Computed values

A neutral Pt vacancy (site 2 of 3) in tetragonal Ca2HfPt4Ga3 (space group P-4m2, #115) (30-atom cell, from the pure elements) was studied in DFT-HSE06 (remark: doubtful: it includes the strain energy of another functional's geometry), where its formation energy equals 2.1 eV.
A sheet of Hf2VS4Te2 (space group C2/m) (2 layers) was studied in rVV10, where its work function Φ equals 5.5 eV.
Within DFT-HSE06, the orthorhombic HPN2(100) surface (space group P212121, #19) (7.0 Å film) (remark: doubtful: it includes the strain energy of another functional's geometry) is found to have a surface energy of 2.1 J/m^2.
Within DFT-HSE06, LaPbO2Cl (space group P21/m) is found to have a calculated E_g^dir of 4.390 eV.